DFT results

Crystal; System; Functional; Remark; Mo-I separation at the saddle point (bond formed in the reaction) [Å]; Mo-I distance at the transition state, a bond that the reaction breaks, shorter of two [Å]; Mo-I interatomic distance at the saddle point, longer of two bonds the reaction breaks [Å]; Lower bound on the imaginary frequency of the transition state [cm-1]
Mo(110) with 3.6×10¹⁴ I/cm² on its terrace; etch step *MoI + *I → MoI2(g) (the Mo is an adatom, and takes I from the terrace), simulation cell with a 1.12 nm² cross-section parallel to the surface; r2SCAN+rVV10; other bonds change too; 2.80; 3.01; 3.48; 16